DFT-HSE06 run on monoclinic HfO2 (P21/c), In on Hf's site next to La on Hf's site (remark: shallow levels aren't counted) finished: most negative thermodynamically stable charge state = -2 e
r2SCAN with HSE06 band edges run on LaCuOSe (P4/nmm), Zr on La's site (remark: further charges may be stable) finished: (+/0) level relative to the valence band maximum = 1.83 eV, (+/0) level's depth below the conduction band minimum = 0.89 eV